First-principles data

Task: estimate the r2SCAN result for PrAcAl2O6 (space group Fm-3m, No. 225).
Answer: E_form -3.56 eV atom⁻¹

Task: estimate the r2SCAN result for V_Fe^× in CeFeGe2 (space group P21/m, No. 11).
Answer: vacancy-induced change in total magnetic moment -3.31 Bohr magnetons

Q: What does r²SCAN+rVV10 give for Zn2FeRu(P2O7)2 (space group P-1, No. 2) (remark: the magnetic order is undecided)?
A: The magnetization M is 0.18 μB per atom.

Task: estimate the r²SCAN+rVV10 result for Na5TaWSe8 (space group P-4, No. 81).
Answer: D_calc 4.53 g/cm³, formation energy ΔEcp relative to the most competing phases 49 meV per atom and cohesive energy 3.89 eV atom⁻¹

Task: estimate the PBEsol result for the CaPt2Sn3 (110) surface (space group Pn-3m, No. 224).
Answer: surface energy 0.92 J/m2

Q: What does r2SCAN give for SrSi4O9 (space group P-6c2, No. 188)?
A: The rigidity modulus is 78 GPa and the modulus of elasticity in tension is 199 GPa.

Q: What does DD-RSH-CAM with spin-orbit coupling give for Cd4SeS3 (space group I4/mmm, No. 139)?
A: The theoretical DD-RSH-CAM minimum direct gap minus fundamental gap is 0.79 eV.

Q: What does r2SCAN give for Ti3PbC2 (space group P63/mmc, No. 194)?
A: The D_calc is 7.58 g/cm³, the cohesive energy is 6.16 eV atom⁻¹ and the DOS(EF) is 0.343 per eV per atom.

Task: estimate the r²SCAN+rVV10 result for Na4Li3Ba8AgTe8F8 (space group Pmm2).
Answer: E_form -2.52 eV atom⁻¹

Q: What does r2SCAN give for MgBeSi2C3 (space group P63/mmc, No. 194)?
A: The E_form is -0.14 eV atom⁻¹.

Q: What does r2SCAN give for RbSbS3 (space group P21, No. 4)?
A: The rigidity modulus is 9 GPa and the modulus of elasticity in tension is 22 GPa.

Q: What does HSE06 give for AgBeAlSe3 (space group P21) (carriers: holes)?
A: The minimum effective mass of holes over all directions at the HSE06 level is 0.83 m_0, the HSE06 hole effective mass along the heaviest direction is 2.01 m_0, the assured hole DOS mass mdh calculated with the HSE06 hybrid functional is 0.95 m_0, the valence band complexity factor Nv*K* from HSE06 is 1.0, the assured hole Fermi surface complexity factor (HSE06) is 0.9 and the minimum same-k energy spacing between the topmost valence band and the next near the valence band maximum in HSE06 is 0.05 eV.

Q: What does r2SCAN give for MgInGaS4 (space group P4122, No. 91)?
A: The magnetization M is 0.00 μB per atom.

Task: estimate the r2SCAN result for Sc2AsS (space group P4/nmm, No. 129).
Answer: bulk modulus B0 97 GPa

Task: estimate the HSE06 result for Cs3LiSi4 (space group Pnma, No. 62).
Answer: theoretical minimum vertical gap between the valence and conduction bands 1.89 eV and theoretical electronic band gap Eg with SOC included 1.87 eV

Task: estimate the r²SCAN+rVV10 result for CsNb3O6 (space group Cm, No. 8) (remark: the magnetic order is undecided).
Answer: magnetization M 0.20 μB per atom

Task: estimate the r²SCAN, for its lowest face result for GaTi32O16 (space group R3m, No. 160).
Answer: specific surface energy 0.37 J/m2 and work function 4.97 eV

Task: estimate the r2SCAN result for the Nb5Si3 (213) surface (space group I4/mcm, No. 140).
Answer: work function Φ 4.13 eV

Task: estimate the r2SCAN result for the Ni2InPb2Bi4 (001) surface (space group Pmn21, No. 31) (no spin).
Answer: surface energy 0.16 J/m2

Task: estimate the r²SCAN+rVV10 result for RbBaPdTaO6 (space group F-43m, No. 216).
Answer: V/N 12.9 A^3/atom

Task: estimate the r2SCAN result for Ba15V32Sb2O83(SeO3)15 (space group P1, No. 1).
Answer: magnetization M 0.00 μB per atom

Task: estimate the r2SCAN result for Bi3GaO6 (space group Cmc21, No. 36).
Answer: magnetization M 0.00 μB per atom

Task: estimate the HSE06 result for Ir2SbAsS2 (space group R3).
Answer: theoretical minimum vertical gap between the valence and conduction bands 2.45 eV and theoretical electronic band gap Eg with SOC included 2.15 eV

Q: What does r2SCAN give for Ba2HfTiO6 (space group Fm-3m, No. 225)?
A: The E_form is -3.54 eV atom⁻¹.